DFT results

formula, symmetry, case, theory, lattice parameter along the a axis [Å], lattice parameter c [Å], "⟨dNN⟩ (dopant site, 6-fold coordination) [Å]", change in cell volume per atom [%]
HoCr6Ge6, P6/mmm, "Si substituting for Ge (site 2 of 3), 16.7% Si", GGA-PBEsol, 5.018, 8.174, 2.481, -1.053